First-principles data

* BiSb3S3 in R-3m, +2% biaxial strain in the (0001) plane: r2SCAN-L density of electronic states g(E) within roughly 0.4 eV on either side of the Fermi level 0.102 states/eV per atom
* Pb2H3Cl in P-3m1: DFT-HSE06 calculated lowest direct bandgap 2.514 eV, median optical excitation energy 4.813 eV